r²SCAN+U predicts that CsMn2FeO6 in C2/m has a theoretical density of 4.17 g cm⁻³ and a formation energy ΔEcp relative to the most competing phases of -40 meV atom⁻¹.
r²SCAN, for the best-conducting or the mean polarisation predicts that tetragonal Sc5N4H in I4/m (remark: above a zero of ε1 at 2.08 eV that is too damped to count) has an energy of the first plasmon for the polarisation of highest conductivity or averaged over polarisations of 13.55 eV.
r²SCAN+rVV10 gives the (21-31) surface of TlNbI6 in R3 a surface formation energy of 0.19 J m⁻².
r²SCAN+rVV10 gives trigonal GeSbTe in P3m1 a modulus of rigidity of 25 GPa and an E of 60 GPa.
r2SCAN gives the cubic CaAu5 (3 1 1) surface in F-43m a surface formation energy of 0.91 J m⁻².
r2SCAN predicts that D022 HfAl3 has an intermediate-to-maximum principal plasma frequency ratio of 1, a solar absorption efficiency of a flat surface of 47 %, a visible light transmittance of a film 10 nm thick of 16 %, a plasmonic FOM (−Re ε/Im ε) at 633 nm of 0.00, a reflectance (633 nm) of 48 % and a polarization contrast in reflectance at 633 nm of 15 points.
r²SCAN+rVV10 predicts that SnSb2 in P6/mmm has a theoretical density of 7.18 g cm⁻³, a cohesive energy of 2.87 eV per atom and a DOS(EF) of 0.523 per eV per atom.
HSEsol predicts that CdAlSiAs3 in I-42d has a computed energy gap of 1.80 eV.
r2SCAN predicts that monoclinic CaAlNbO5 in Cc has a net magnetization of 0.00 μB/atom.
Boltzmann equation in the hybrid HSE06 predicts that KMn2FeO6 in C2/m (temperature: 300) (remark: without scattering by spins) has a mean phonon thermal conductivity at 300 K from Boltzmann transport with the HSE06 hybrid functional of 9.86 W m⁻¹ K⁻¹, a lowest principal lattice thermal conductivity (LTC) at 300 K from an HSE06 phonon BTE calculation of 1.66 W m⁻¹ K⁻¹ and a lattice thermal conductivity anisotropy ratio κ_max/κ_min at 300 K (BTE, HSE06) of 8.45.
r²SCANh gives tetragonal BeTaNF4 in P4/nmm an ε∞ of 2.99, a min ω_opt(Γ) of 45 1/cm and an ω_max(Γ) with LO–TO splitting of 1052 1/cm.
HSE06 predicts that AlHf6O9N3 in R3 has a computed smallest direct band-gap energy Eg,dir of 4.85 eV.
r2SCAN gives epsilon-Cu3Sn in Pmmn a current spin polarisation (positive for majority spin) of 0.00 %, a smallest principal plasma frequency of 7.19 eV, a largest plasma energy ħω_p along any direction of 7.70 eV, a resistivity × mean free path (ρλ) of 9.9 10⁻¹⁶ Ω m², a ρ × λ (best axis) of 9.5 10⁻¹⁶ Ω m² and a ρλ along the worst axis of 10.6 10⁻¹⁶ Ω m².
In experiments on SnO2 (cassiterite, P42/mnm), the density is 7.02 g/cm³. In experiments on SnO2 (tetragonal, P42/mnm), the cohesive energy is 4.7372 eV per atom (0 K). r2SCAN predicts that SnO2 in Pnma has a theoretical density of 6.34 g cm⁻³, a formation energy ΔEcp relative to the most competing phases of 100 meV atom⁻¹ and a cohesive energy of 4.75 eV per atom.
r²SCAN+rVV10 gives rhombohedral LiSnBi2Sb in R-3m a compression modulus of 36 GPa.
r²SCAN+rVV10 predicts that AgBi2I7 in P-1 has a formation energy from the elements of -0.42 eV per atom.
r²SCAN+rVV10 gives orthorhombic Sc3SbTe2 in Cmcm a net magnetization of 0.00 μB/atom.
Experimentally, Zn2Mo3O8 (P63mc) has an ionisation energy of 6.3 eV (polycrystalline film, UPS). r²SCAN+U gives the hexagonal Zn2Mo3O8 (10-10) surface in P63mc an ionization potential (IP) of 4.69 eV.
HSE06, of the electrons alone, at long wavelengths predicts that ZnTaNbO6 in P21212 has a birefringence of 0.103 and an index of refraction of 2.118.
Boltzmann equation in r²SCAN+rVV10 gives monoclinic Sn2BNSe2 in P21 (temperature: 200) a mean fractional phonon linewidth at T = 200 K from r²SCAN Boltzmann transport calculations of 1.95 % and a relative coherence contribution to the lattice thermal conductivity at 200 K (BTE, r2SCAN) of 4.71 %.
r²SCAN+rVV10 predicts that LiBaN in P213 has a net magnetization of 0.00 μB/atom.
HSE06 with spin-orbit coupling predicts that trigonal SbSe in P-3m1 has a HSE06 band gap including spin–orbit coupling of 0.00 eV, an E_inv (HSE06, negative for inverted bands) of -0.30 eV and a HSE06 topologically non-trivial gap of 0.00 eV.
r2SCAN gives tetragonal Ca4YIr in I4/m a formation energy from the elements of -0.28 eV per atom.
r²SCAN, from the optical spectrum predicts that hexagonal Ta2Fe3Co in P63/mmc has an intraband plasma frequency of 3.01 eV.